DFT results

When monoclinic Cu2ZnSiTeS3 (space group Cm) (at 300 K) is calculated with r²SCAN, the phonon frequency below which 50% of the heat is carried is 36 cm-1 and the phonon frequency below which 90% of the heat is carried is 59 cm-1.